Calculations on VIr<sub>3</sub> in Pm-3m (constrained to the TaIr<sub>3</sub> lattice) with SevenNet-l3i5 (machine-learned potential) yield a longitudinal sound speed in the polycrystalline material of 4.573 km s⁻¹, a speed of sound (shear waves, polycrystal) of 2.502 km s⁻¹ and an elastic Debye temperature θ<sub>D</sub> of 335.6 K.